With DFT-PBEsol, we obtain for SrCaPb2O6 (Pmc21) (remark: doubtful) a mean clamped-ion dielectric constant of 6.310 and an isotropically averaged refractive index n(λ → ∞) of 2.512.